Computed values

As measured, Sb2Te3 (rhombohedral, R-3m) has a formation enthalpy of -56.5 kJ/mol, or -0.117 eV/atom (298 K). Calculations on Sb2Te3 (Pnma) with PET-MAD-S 1.6+D3(BJ) (machine-learned potential) yield a formation energy of -0.11 eV per atom. Calculations on CaHoFe4Ge4 (P4/mmm) with DFT (PBE) yield a formation energy of -0.38 eV per atom. With PW91, we obtain for ordered K0.5Li0.5Ta0.5Nb0.5O3 (R3) (remark: doubtful: it includes the strain energy of another functional's geometry) a formation energy of -2.69 eV per atom. Calculations on ordered In0.2Ga0.6Al0.2As (C2) (C2-type order, 50% pairs of dissimilar atoms) with PBE+D3 (remark: doubtful: it includes the strain energy of another functional's geometry) yield a formation energy of -0.35 eV per atom. Calculations on SnGeSi (P3m1) with MACE-MPA-0 (machine-learned potential) yield a formation energy of 0.09 eV per atom. With MS2, we obtain for CHfNNb (P4/mmm) a formation energy of -1.07 eV per atom. Calculations on HfNb7N8 (P2/m) with DFT (PBE) (remark: doubtful: it includes the strain energy of another functional's geometry) yield a formation energy of -1.09 eV per atom. Calculations on Sr3HfTi2O9 (P4/mmm) with DFT-LDA (remark: doubtful: it includes the strain energy of another functional's geometry) yield a formation energy of -3.60 eV per atom. With SevenNet-l3i5 (machine-learned potential), we obtain for intermetallic MoCo2Al (P4/mmm) a formation energy of -0.23 eV per atom. Calculations on lead mercury iodide (Pb2HgI6) (P3m1) with DFT-LDA (remark: doubtful: it includes the strain energy of another functional's geometry) yield a formation energy of -0.83 eV per atom. With r2SCAN+D3(BJ), we obtain for BePbN2 (P-6m2) (remark: doubtful: it includes the strain energy of another functional's geometry) a formation energy of 1.19 eV per atom. Calculations on FeNi3 (Cmmm) with PW91 yield a formation energy of -0.05 eV per atom. Calculations on In3Al2P5 (Imm2) with DFT (PBEsol) yield a formation energy of -0.35 eV per atom. Calculations on barium lanthanum aluminum oxide (Ba2LaAl3O9) (P-3m1) with DFT-LDA yield a formation energy of -3.21 eV per atom. With SevenNet-l3i5 (machine-learned potential), we obtain for Mg3Cd3S4Se2 (Cm) a formation energy of -0.90 eV per atom. Calculations on Li2TaVO6 (R3) with DFT (PBEsol) yield a formation energy of -2.56 eV per atom. Calculations on Ge2Si2TiW (P4mm) with r2SCAN meta-GGA yield a formation energy of -0.18 eV per atom. With DFT (PBE), we obtain for half-Heusler TaFeSb (F-43m) a formation energy of -0.27 eV per atom. Calculations on Al3N2P (Amm2) with r2SCAN+rVV10 (remark: doubtful: it includes the strain energy of another functional's geometry) yield a formation energy of -0.40 eV per atom. As measured, F2Sn (monoclinic, C2/c) has a formation enthalpy of -649 kJ/mol. With rev-vdW-DF2, we obtain for orthorhombic F2Sn a formation energy of -2.37 eV per atom. With DFT (PBE), we obtain for ordered In0.5Al0.5P0.25As0.75 (Pmm2) a formation energy of -0.38 eV per atom. With PBE+U, we obtain for cesium iron fluoride (Cs3FeF6) (Fm-3m) a formation energy of -2.93 eV per atom. With DFT (PBEsol), we obtain for intermetallic Ag3Cu3Sn2 (Pm) (remark: doubtful: it includes the strain energy of another functional's geometry) a formation energy of 0.06 eV per atom. With rVV10, we obtain for intermetallic RuIn3 (P42/mnm) (remark: doubtful: it includes the strain energy of another functional's geometry) a formation energy of -0.10 eV per atom.